{"compound": "a shorted capacitor of polar (Pca21) HfO2 (001) between Mo(110) electrodes", "system": "8 cation planes thick, bcc Mo strained to fit the film, abrupt single-domain model, polarization counted from cubic fluorite, with 1/2 H added for each outermost cation at its top interface, polarized toward the top interface", "method": "LDA on r2SCAN+rVV10 geometries", "remark": "the same calculation in HSE06 missed its lab check", "electron SBH at the interface on the tail side of the polarization vector [eV]": 1.57, "electron Schottky barrier height with polarization pointing toward the interface [eV]": 1.88, "hole barrier height for polarization directed away from the interface [eV]": 2.74, "hole barrier height for polarization directed toward the interface [eV]": 2.43}
{"compound": "wurtzite-phase Al0.86B0.14N (0001) layer between two grounded N-terminated TaN (111) contacts", "system": "monodomain ordered-alloy slab of 8 cation planes, minority cations forming zigzag chains, NaCl-structure TaN strained to be commensurate with the slab", "method": "RPBE on r2SCAN+rVV10 geometries", "remark": "the same calculation in HSE06 missed its lab check; an electrode reconstructed; an interface reacted", "electron SBH at the interface on the tail side of the polarization vector [eV]": 2.89, "electron Schottky barrier height with polarization pointing toward the interface [eV]": 3.50, "hole barrier height for polarization directed away from the interface [eV]": 1.72, "hole barrier height for polarization directed toward the interface [eV]": 1.11}
{"compound": "shorted metal-ferroelectric-metal structure of Pca2_1 ZrO2(001) with W(110) as top and bottom electrodes", "system": "8 cation planes thick, bcc W strained to fit the film, abrupt single-domain model, polarization counted from cubic fluorite, with 1 O added for each outermost cation at its top interface, polarized away from the top interface", "method": "HSE06 band edges on the r2SCAN+rVV10 line-up", "remark": "this method missed its lab check", "electron SBH at the interface on the tail side of the polarization vector [eV]": 2.34, "electron Schottky barrier height with polarization pointing toward the interface [eV]": 2.36, "hole barrier height for polarization directed away from the interface [eV]": 3.21, "hole barrier height for polarization directed toward the interface [eV]": 3.19}
{"compound": "TiN/o-Hf0.5Zr0.5O2/TiN stack in short circuit ((001)-oriented Pca2_1 film, Ti-terminated (111) electrodes)", "system": "8 cation planes thick, ordered alloy, rock-salt TiN strained to fit the film, single domain, polarization counted from cubic fluorite, with Ge in place of all the outermost cations at its top interface, polarized toward the top interface", "method": "HSE06 band edges on the r2SCAN+rVV10 line-up", "remark": "this method missed its lab check; an interface reacted", "electron SBH at the interface on the tail side of the polarization vector [eV]": 1.46, "electron Schottky barrier height with polarization pointing toward the interface [eV]": 2.15, "hole barrier height for polarization directed away from the interface [eV]": 4.35, "hole barrier height for polarization directed toward the interface [eV]": 3.66}
{"compound": "ZrB2/o-ZrO2/ZrB2 stack in short circuit ((001)-oriented Pca2_1 film, Zr-terminated (0001) electrodes)", "system": "single-domain slab with 8 cation planes, ZrB2 in the AlB2 structure strained to fit it, atomically abrupt interfaces, polarization measured from the cubic fluorite structure", "method": "r2SCAN+rVV10", "remark": "the same calculation in HSE06 missed its lab check; the film became distorted at an interface", "electron SBH at the interface on the tail side of the polarization vector [eV]": 0.87, "electron Schottky barrier height with polarization pointing toward the interface [eV]": 0.46, "hole barrier height for polarization directed away from the interface [eV]": 3.52, "hole barrier height for polarization directed toward the interface [eV]": 3.92}
{"compound": "short-circuited metal-insulator-metal stack (metal: Pt(111), insulator: wurtzite Al0.67Sc0.33N(0001))", "system": "film 8 cation layers thick, zigzag-chain ordering of the rarer cation, fcc Pt coherently strained to the film, abrupt monodomain model, top electrode's interface-facing metal layer fully substituted by Nb, P pointing toward the bottom interface", "method": "LDA on r2SCAN+rVV10 geometries", "remark": "the same calculation in HSE06 missed its lab check; an electrode reconstructed", "electron SBH at the interface on the tail side of the polarization vector [eV]": 0.58, "electron Schottky barrier height with polarization pointing toward the interface [eV]": 1.89, "hole barrier height for polarization directed away from the interface [eV]": 2.28, "hole barrier height for polarization directed toward the interface [eV]": 0.98}
{"compound": "shorted capacitor of tetragonal (P4mm) PbTiO3 (001) between Ru(0001) electrodes", "system": "11 cation planes thick, ending in TiO2, hcp Ru strained to fit the film, abrupt single-domain model", "method": "TASK on r2SCAN+rVV10 geometries", "remark": "the same calculation in HSE06 missed its lab check; a band edge is near the Fermi level in r2SCAN+rVV10, so carriers may spill into the film; electrons in the film probably pin an interface's barrier", "electron SBH at the interface on the tail side of the polarization vector [eV]": 0.36, "electron Schottky barrier height with polarization pointing toward the interface [eV]": 0.11, "hole barrier height for polarization directed away from the interface [eV]": 2.19, "hole barrier height for polarization directed toward the interface [eV]": 2.44}
{"compound": "shorted metal-ferroelectric-metal structure of Pca2_1 ZrO2(111) with Ru(0001) as top and bottom electrodes", "system": "6 cation planes thick, hcp Ru strained to fit the film, abrupt single-domain model, polarization counted from cubic fluorite, with 1 O removed for each outermost cation at its top interface, polarized away from the top interface", "method": "PBEsol with a finer k-mesh on r2SCAN+rVV10 geometries", "remark": "the same calculation in HSE06 missed its lab check", "electron SBH at the interface on the tail side of the polarization vector [eV]": 1.20, "electron Schottky barrier height with polarization pointing toward the interface [eV]": 1.53, "hole barrier height for polarization directed away from the interface [eV]": 2.60, "hole barrier height for polarization directed toward the interface [eV]": 2.27}
{"compound": "a shorted capacitor of wurtzite ZnO (0001) between Zr-ended ZrN(111) electrodes", "system": "8 cation planes thick, rock-salt ZrN strained to fit the film, single domain", "method": "PBEsol on r2SCAN+rVV10 geometries", "remark": "the same calculation in HSE06 missed its lab check; an interface reacted; sensitive to the k-mesh; a band edge is near the Fermi level in r2SCAN+rVV10, so carriers may spill into the film", "electron SBH at the interface on the tail side of the polarization vector [eV]": -0.42, "electron Schottky barrier height with polarization pointing toward the interface [eV]": -0.45, "hole barrier height for polarization directed away from the interface [eV]": 1.13, "hole barrier height for polarization directed toward the interface [eV]": 1.15}
{"compound": "shorted metal-ferroelectric-metal structure of Pca2_1 Hf0.5Zr0.5O2(111) with Ru(0001) as top and bottom electrodes", "system": "6 cation planes, ordered alloy, hcp Ru strained to fit the film, single-domain abrupt model, P vs cubic fluorite, top-interface electrode layer of Mo instead of Ru, P↑ toward the top", "method": "r2SCAN+rVV10", "remark": "the same calculation in HSE06 missed its lab check", "electron SBH at the interface on the tail side of the polarization vector [eV]": 1.76, "electron Schottky barrier height with polarization pointing toward the interface [eV]": 1.29, "hole barrier height for polarization directed away from the interface [eV]": 2.83, "hole barrier height for polarization directed toward the interface [eV]": 3.30}
{"compound": "shorted capacitor of polar (Pca21) Hf0.5Zr0.5O2 (001) on Ti-ended TiN(111) and under RuAl(110)", "system": "8 cation planes thick, ordered alloy, rock-salt TiN and CsCl-type RuAl strained to fit the film, abrupt single-domain model, polarization counted from cubic fluorite, polarized away from the top interface", "method": "RPBE on r2SCAN+rVV10 geometries", "remark": "the same calculation in HSE06 missed its lab check; the film became distorted at an interface", "electron SBH at the interface on the tail side of the polarization vector [eV]": 1.35, "electron Schottky barrier height with polarization pointing toward the interface [eV]": 0.30, "hole barrier height for polarization directed away from the interface [eV]": 2.76, "hole barrier height for polarization directed toward the interface [eV]": 3.80}
{"compound": "FE Hf0.5Zr0.5O2(001) (Pca2_1) between Si-terminated CoSi2(001) plates with no voltage across them", "system": "8 cation planes thick, ordered alloy, fluorite-type CoSi2 strained to fit the film, abrupt single-domain model, polarization counted from cubic fluorite, with 1/2 O removed for each outermost cation at its top interface, polarized toward the top interface", "method": "RPBE on r2SCAN+rVV10 geometries", "remark": "the same calculation in HSE06 missed its lab check; the electrode is strained by up to 5.1%", "electron SBH at the interface on the tail side of the polarization vector [eV]": 1.33, "electron Schottky barrier height with polarization pointing toward the interface [eV]": 1.16, "hole barrier height for polarization directed away from the interface [eV]": 2.80, "hole barrier height for polarization directed toward the interface [eV]": 2.97}
{"compound": "wurtzite-phase Al0.86Sc0.14N (0001) layer between two grounded N-terminated VN (111) contacts", "system": "film thickness 8 cation planes, less abundant cation ordered in zigzag chains, rock-salt-structured VN strained in-plane to match the film, atomically sharp interfaces, single-domain state", "method": "RPBE on r2SCAN+rVV10 geometries", "remark": "the same calculation in HSE06 missed its lab check; an electrode reconstructed", "electron SBH at the interface on the tail side of the polarization vector [eV]": 2.50, "electron Schottky barrier height with polarization pointing toward the interface [eV]": 2.64, "hole barrier height for polarization directed away from the interface [eV]": 1.02, "hole barrier height for polarization directed toward the interface [eV]": 0.88}
{"compound": "RuO2/o-Hf0.5Zr0.5O2/RuO2 stack in short circuit ((001)-oriented Pca2_1 film, O-terminated (100) electrodes)", "system": "8 cation planes thick, ordered alloy, rutile RuO2 strained to fit the film, abrupt single-domain model, polarization counted from cubic fluorite, with 1/2 H added for each outermost cation at its top interface, polarized toward the top interface", "method": "RPBE on r2SCAN+rVV10 geometries", "remark": "the same calculation in HSE06 missed its lab check; an electrode reconstructed; sensitive to spin", "electron SBH at the interface on the tail side of the polarization vector [eV]": 3.23, "electron Schottky barrier height with polarization pointing toward the interface [eV]": 2.00, "hole barrier height for polarization directed away from the interface [eV]": 0.91, "hole barrier height for polarization directed toward the interface [eV]": 2.14}
{"compound": "ferroelectric t-PbZr0.5Ti0.5O3(001) (P4mm) between (001)-oriented iridium plates with no voltage across them", "system": "16 cation planes thick, ending in (Zr,Ti)O2 below and PbO above, ordered alloy, fcc Ir strained to fit the film, abrupt single-domain model, polarized toward the top interface", "method": "RPBE on r2SCAN+rVV10 geometries", "remark": "the same calculation in HSE06 missed its lab check", "electron SBH at the interface on the tail side of the polarization vector [eV]": 1.03, "electron Schottky barrier height with polarization pointing toward the interface [eV]": 1.22, "hole barrier height for polarization directed away from the interface [eV]": 1.46, "hole barrier height for polarization directed toward the interface [eV]": 1.27}
{"compound": "a shorted capacitor of wurtzite Al0.67Sc0.33N (0001) between Mo(110) electrodes", "system": "8 cation planes thick, ordered alloy with zigzag chains of the rarer cation, bcc Mo strained to fit the film, abrupt single-domain model, with Al in place of all the outermost cations at its top interface, polarized toward the top interface", "method": "PBEsol on r2SCAN+rVV10 geometries", "remark": "the same calculation in HSE06 missed its lab check", "electron SBH at the interface on the tail side of the polarization vector [eV]": 0.70, "electron Schottky barrier height with polarization pointing toward the interface [eV]": 1.08, "hole barrier height for polarization directed away from the interface [eV]": 2.08, "hole barrier height for polarization directed toward the interface [eV]": 1.70}
{"compound": "wurtzite AlN(0001) sandwiched between short-circuited Ru(0001) electrodes", "system": "8 cation planes thick, hcp Ru strained to fit the film, abrupt single-domain model, with 1/3 H added for each outermost cation at its top interface, polarized away from the top interface", "method": "r2SCAN+rVV10", "remark": "the same calculation in HSE06 missed its lab check; sensitive to the k-mesh", "electron SBH at the interface on the tail side of the polarization vector [eV]": 3.10, "electron Schottky barrier height with polarization pointing toward the interface [eV]": 3.20, "hole barrier height for polarization directed away from the interface [eV]": 1.83, "hole barrier height for polarization directed toward the interface [eV]": 1.73}
{"compound": "wurtzite Al0.86B0.14N(0001) sandwiched between short-circuited Ti(0001) electrodes", "system": "single-domain film of 8 cation layers, zigzag-chain ordering of the minority cation, hcp Ti coherently strained to the film", "method": "PBEsol on r2SCAN+rVV10 geometries", "remark": "the same calculation in HSE06 missed its lab check; an electrode reconstructed; an interface reacted", "electron SBH at the interface on the tail side of the polarization vector [eV]": 1.26, "electron Schottky barrier height with polarization pointing toward the interface [eV]": 1.29, "hole barrier height for polarization directed away from the interface [eV]": 2.78, "hole barrier height for polarization directed toward the interface [eV]": 2.75}
{"compound": "(001)-oriented tetragonal P4mm BaTiO3 sandwiched between SrO-terminated SrRuO3(001) (bottom) and Al(001) (top), with the electrodes shorted", "system": "17 cation layers ending in TiO2, cubic perovskite SrRuO3 and fcc Al coherently strained to the film, ideal abrupt interfaces, single-domain, P ↓ spontaneously reversed from P ↑", "method": "TASK on r2SCAN+rVV10 geometries", "remark": "the same calculation in HSE06 missed its lab check; an electrode reconstructed; carriers spilled into the film in r2SCAN+rVV10, so barriers and fields reflect a pinned band edge, not the interface", "electron SBH at the interface on the tail side of the polarization vector [eV]": -0.32, "electron Schottky barrier height with polarization pointing toward the interface [eV]": 0.15, "hole barrier height for polarization directed away from the interface [eV]": 2.94, "hole barrier height for polarization directed toward the interface [eV]": 2.48}
{"compound": "a shorted capacitor of polar (Pca21) Hf0.5Zr0.5O2 (001) between Ta-ended TaN(111) electrodes", "system": "8 cation planes thick, ordered alloy, rock-salt TaN strained to fit the film, abrupt single-domain model, polarization counted from cubic fluorite, with 1/2 N added for each outermost cation at its top interface, polarized toward the top interface", "method": "PBEsol with a finer k-mesh on r2SCAN+rVV10 geometries", "remark": "the same calculation in HSE06 missed its lab check; an electrode reconstructed; the film became distorted at an interface", "electron SBH at the interface on the tail side of the polarization vector [eV]": 0.89, "electron Schottky barrier height with polarization pointing toward the interface [eV]": 0.76, "hole barrier height for polarization directed away from the interface [eV]": 3.13, "hole barrier height for polarization directed toward the interface [eV]": 3.26}
{"compound": "a shorted capacitor of wurtzite Al0.67Sc0.33N (0001) between Ti-ended TiN(111) electrodes", "system": "8 cation planes thick, ordered alloy with zigzag chains of the rarer cation, rock-salt TiN strained to fit the film, single domain, with In in place of all the outermost cations at its top interface, polarized toward the top interface", "method": "LDA on r2SCAN+rVV10 geometries", "remark": "the same calculation in HSE06 missed its lab check; the electrode is strained by up to 5.6%; an interface reacted", "electron SBH at the interface on the tail side of the polarization vector [eV]": 0.31, "electron Schottky barrier height with polarization pointing toward the interface [eV]": 0.80, "hole barrier height for polarization directed away from the interface [eV]": 2.38, "hole barrier height for polarization directed toward the interface [eV]": 1.89}
{"compound": "monoclinic P21/c HfO2 (001) film sandwiched between short-circuited Ru(0001) electrodes", "system": "8 cation planes thick, clamped to the polar phase's lattice, twofold axis a along the polar phase's long axis, hcp Ru strained to fit the film, abrupt single-domain model", "method": "PBEsol with a finer k-mesh on r2SCAN+rVV10 geometries", "remark": "the same calculation in HSE06 missed its lab check; the electrode is strained by up to 6.4%", "(φn,top + φn,bottom)/2 [eV]": 1.19, "hole barrier height averaged over both interfaces [eV]": 2.85}
{"compound": "a shorted capacitor of polar (Pca21) ZrO2 (001) between Mo(110) electrodes", "system": "8 cation planes thick, bcc Mo strained to fit the film, abrupt single-domain model, polarization counted from cubic fluorite, with 1 O added for each outermost cation at its top interface, polarized toward the top interface", "method": "TASK on r2SCAN+rVV10 geometries", "remark": "the same calculation in HSE06 missed its lab check", "electron SBH at the interface on the tail side of the polarization vector [eV]": 1.67, "electron Schottky barrier height with polarization pointing toward the interface [eV]": 1.70, "hole barrier height for polarization directed away from the interface [eV]": 3.45, "hole barrier height for polarization directed toward the interface [eV]": 3.41}
{"compound": "short-circuited Pt(110)/Hf0.5Zr0.5O2(100)/Pt(110) capacitor with a tetragonal (P42/nmc) film", "system": "8 cation planes thick, ordered alloy, clamped to the polar phase's lattice, pseudocubic indices, fourfold axis in the plane along the polar phase's long axis, fcc Pt strained to fit the film, abrupt single-domain model", "method": "PBEsol on r2SCAN+rVV10 geometries", "remark": "the same calculation in HSE06 missed its lab check; the electrode is strained by up to 5.7%; an electrode reconstructed", "(φn,top + φn,bottom)/2 [eV]": 1.92, "hole barrier height averaged over both interfaces [eV]": 2.25}
{"compound": "TiN/o-HfO2/TiN stack in short circuit ((001)-oriented Pca2_1 film, Ti-terminated (111) electrodes)", "system": "8 cation planes thick, rock-salt TiN strained to fit the film, abrupt single-domain model, polarization counted from cubic fluorite, with 1 O removed for each outermost cation at its top interface, polarized away from the top interface", "method": "TASK on r2SCAN+rVV10 geometries", "remark": "the same calculation in HSE06 missed its lab check", "electron SBH at the interface on the tail side of the polarization vector [eV]": 1.78, "electron Schottky barrier height with polarization pointing toward the interface [eV]": 1.69, "hole barrier height for polarization directed away from the interface [eV]": 4.06, "hole barrier height for polarization directed toward the interface [eV]": 4.15}
{"compound": "shorted metal-ferroelectric-metal structure of Pca2_1 Hf0.5Zr0.5O2(001) with W(110) as top and bottom electrodes", "system": "8 cation planes thick, ordered alloy, bcc W strained to fit the film, abrupt single-domain model, polarization relative to cubic fluorite, Mo replacing the metal in the top electrode's first plane, P pointing toward the top interface", "method": "r2SCAN+rVV10", "remark": "the same calculation in HSE06 missed its lab check", "electron SBH at the interface on the tail side of the polarization vector [eV]": 1.52, "electron Schottky barrier height with polarization pointing toward the interface [eV]": 1.61, "hole barrier height for polarization directed away from the interface [eV]": 3.10, "hole barrier height for polarization directed toward the interface [eV]": 3.01}
{"compound": "a shorted capacitor of wurtzite ZnO (0001) between Ag(111) electrodes", "system": "8 cation planes thick, fcc Ag strained to fit the film, abrupt single-domain model", "method": "r2SCAN+rVV10", "remark": "the same calculation in HSE06 missed its lab check; sensitive to the k-mesh; a band edge is near the Fermi level in r2SCAN+rVV10, so carriers may spill into the film", "electron SBH at the interface on the tail side of the polarization vector [eV]": -0.01, "electron Schottky barrier height with polarization pointing toward the interface [eV]": -0.36, "hole barrier height for polarization directed away from the interface [eV]": 1.20, "hole barrier height for polarization directed toward the interface [eV]": 1.55}
{"compound": "short-circuited metal-insulator-metal stack (metal: Ni(111), insulator: wurtzite ZnO(0001))", "system": "8 cation layers, fcc nickel pseudomorphic to the film, single ferroelectric domain, abrupt junctions", "method": "PBEsol with a finer k-mesh on r2SCAN+rVV10 geometries", "remark": "the same calculation in HSE06 missed its lab check; a band edge is near the Fermi level in r2SCAN+rVV10, so carriers may spill into the film", "electron SBH at the interface on the tail side of the polarization vector [eV]": -0.60, "electron Schottky barrier height with polarization pointing toward the interface [eV]": 0.02, "hole barrier height for polarization directed away from the interface [eV]": 1.31, "hole barrier height for polarization directed toward the interface [eV]": 0.68}
{"compound": "a shorted capacitor of polar (Pca21) Hf0.5Zr0.5O2 (001) between RuAl(110) electrodes", "system": "8 cation planes thick, ordered alloy, CsCl-type RuAl strained to fit the film, abrupt single-domain model, polarization counted from cubic fluorite, with 1 O added for each outermost cation at its top interface, polarized away from the top interface", "method": "spin-polarized r2SCAN+rVV10 on geometries relaxed without spin", "remark": "the same calculation in HSE06 missed its lab check; an electrode reconstructed", "electron SBH at the interface on the tail side of the polarization vector [eV]": 1.69, "electron Schottky barrier height with polarization pointing toward the interface [eV]": 1.75, "hole barrier height for polarization directed away from the interface [eV]": 2.93, "hole barrier height for polarization directed toward the interface [eV]": 2.87}
{"compound": "a shorted capacitor of polar (Pca21) Hf0.5Zr0.5O2 (111) between Rh(111) electrodes", "system": "6 cation planes thick, ordered alloy, fcc Rh strained to fit the film, abrupt single-domain model, polarization counted from cubic fluorite, with 1/2 O removed for each outermost cation at its top interface, polarized toward the top interface", "method": "PBEsol with a finer k-mesh on r2SCAN+rVV10 geometries", "remark": "the same calculation in HSE06 missed its lab check", "electron SBH at the interface on the tail side of the polarization vector [eV]": 1.74, "electron Schottky barrier height with polarization pointing toward the interface [eV]": 1.62, "hole barrier height for polarization directed away from the interface [eV]": 2.29, "hole barrier height for polarization directed toward the interface [eV]": 2.41}
{"compound": "a shorted capacitor of polar (Pca21) Hf0.5Zr0.5O2 (001) between Mo(110) electrodes", "system": "8 cation planes thick, ordered alloy, bcc Mo strained to fit the film, abrupt single-domain model, polarization counted from cubic fluorite, with Pt in place of the metal of the electrode's first plane at its top interface, polarized away from the top interface", "method": "RPBE on r2SCAN+rVV10 geometries", "remark": "the same calculation in HSE06 missed its lab check; an electrode reconstructed", "electron SBH at the interface on the tail side of the polarization vector [eV]": 1.98, "electron Schottky barrier height with polarization pointing toward the interface [eV]": 1.31, "hole barrier height for polarization directed away from the interface [eV]": 2.13, "hole barrier height for polarization directed toward the interface [eV]": 2.81}